{"compound": "(0 0 1)-oriented AuAlF8 surface", "space_group": "#2", "system": "against: GaN", "method": "band alignment (HSE06, as a correction to r2SCAN+rVV10)", "E_CBM − E_CBM(GaN) at the HSE06 level [eV]": -4.58, "HSE06 VBO for holes coming from GaN [eV]": 4.92, "barrier height min(Φe, Φh) from GaN at the HSE06 level [eV]": -4.58}
{"compound": "La2O2(SO4)", "space_group": "C2/c", "system": "(20-1) surface, against: GaN", "method": "band alignment (HSE06, as a correction to r2SCAN)", "remark": "about 0.7 eV less on a face of like energy", "E_CBM − E_CBM(GaN) at the HSE06 level [eV]": 2.78}
{"compound": "(10-11)-oriented palmierite-type Sr3V2O8 surface", "method": "band alignment (HSE06, as a correction to r2SCAN)", "remark": "about 1.9 eV less on a face of like energy; the crystal distorts in a learned potential", "E_CBM − E_CBM(GaN) at the HSE06 level [eV]": 2.49}
{"compound": "Sr2ZrSnSi2O10", "space_group": "P-1", "system": "(110) surface, against: GaN", "method": "band alignment (HSE06, as a correction to r2SCAN)", "E_CBM − E_CBM(GaN) at the HSE06 level [eV]": 1.39, "HSE06 VBO for holes coming from GaN [eV]": 1.21, "barrier height min(Φe, Φh) from GaN at the HSE06 level [eV]": 1.21}
{"compound": "(0 1 0)-oriented Sr5LaAlHf3Ge2O18 surface", "space_group": "#8", "system": "against: GaN", "method": "band alignment (HSE06, as a correction to r2SCAN)", "remark": "a learned potential puts a cut that couldn't be used 0.20 J/m² lower", "E_CBM − E_CBM(GaN) at the HSE06 level [eV]": 2.16, "HSE06 VBO for holes coming from GaN [eV]": 1.05, "lower of the electron and hole barriers from GaN (HSE06, most stable facet) [eV]": 1.05}